Calculated properties

According to rev-vdW-DF2, Al(N(CH3)2)F adsorbed on Al-terminated RuAl(100) has an internal Al-F bond length of the adsorbate of 1.89 Å. According to rev-vdW-DF2, AlH(CH₃)F/IrAl(110) with mixed Al/Ir termination (remark: a bond is so stretched that an adsorbate may be little more than its pieces) has an internal Al-F bond length of the adsorbate of 1.83 Å.